DFT results

H_O in low-density a-InGaZnO4 (5.24 g/cm³), charge -1, with H bonded to Ga at 1.53 Å, and 2.36 Å from the nearest O
functional: r²SCAN
remark: a learned potential made the glass; this method's wavenumbers just missed their lab check
top harmonic frequency among the H vibrations: 2049 1/cm
q_Bader(H): -0.40 e